TiSnSe [#129] by r2SCAN → volume 20.3 Å³/atom
FeNiPd4 [#12] by r2SCAN + spin-orbit coupling → magnetic anisotropy constant 0.98 MJ/m³, magnetic anisotropy energy 0.26 meV per magnetic atom, magnetic anisotropy field 3.2 T, magnetic hardness parameter 1.46, bound on the energy product 114 kJ/m³, spin magnetisation 0.76 T
BaAcAg4 [#191] by r2SCAN → mean Bader charge (Ba) 1.27 e, mean Bader charge (Ac) 1.66 e, mean Bader charge (Ag) -0.73 e
Rb2CuF6 [#139] by r2SCAN → electron density of states mass 5.8 m_e, effective density of conduction states at 300 K 3.5e+20 per cm³, distance to the next conduction band of its spin 0.52 eV, hole density of states mass 28 m_e, effective density of valence states at 300 K 3.7e+21 per cm³, distance to the next valence band of its spin 0.72 eV
Sc2CrCo3 [#194] by r2SCAN → formation energy -0.12 eV/atom
KSrBe2(BO3)2F [#176] by GW (G0W0@r2SCAN) → calculated band gap 8.26 eV
pyrite-type GeN2 [Pa-3] by r2SCAN → distance to the next valence band 0.00 eV
C6H8CuIN2 [#14] by r2SCAN+rVV10 (remark: elastically unstable) → density 2.47 g/cm³